Simulation summary

| formula | space group | system | theory | frequency of the lowest Γ-point optical mode (negative values denote imaginary frequencies) [1/cm] |
|---|---|---|---|---|
| Ti2Ni | I4/mmm | -1.2% biaxial strain in the (001) plane | r²SCAN | 178.9 |